Simulation summary

low-density non-crystalline InGaZnO4 (mass density 5.53 g/cm³), H atom (neighbours In at 1.82 Å (which has 3 O); nearest O at 2.70 and 2.77 Å) at an O vacancy holding one H (charge -1; as H on metal; the missing O was bonded to 4 In; nearest metals In at 1.9 Å, In at 2.0 Å, In at 2.5 Å, In at 2.7 Å and Ga at 3.6 Å) | r2SCAN (remark: such values missed their lab check, which had only other elements; a learned potential made the glass; metals trap two of the electrons, and in HSE06 such forms are almost never as stable as charge +1; includes a lasting rearrangement of the glass) | nuclear quadrupole coupling constant C_Q of ²H 0.045 MHz | asymmetry parameter η of the electric field gradient tensor 0.07